| Compound | Case | Method | Remark | W 4f7/2 core-level binding energy (CLBE, Fermi-level reference, aligned to one measured peak) [eV] | W 4f7/2 chemical shift referenced to the substrate's own W 4f7/2 line [eV] |
|---|---|---|---|---|---|
| bare W(110) | surface W atom (bonded to 10 W, and to Si and Cl of the adsorbate; 0.1 Å above the adsorbate-free surface's top heavy atom; one of 2 alike) beside reacted SiCl4 (split into ClSi (on W) and 3 × Cl (on W)), coverage 0.88 per nm² | RPBE ΔSCF on r2SCAN+rVV10 geometries | its lab check passed, but had no case like this; other products may be lower | 31.23 | -0.16 |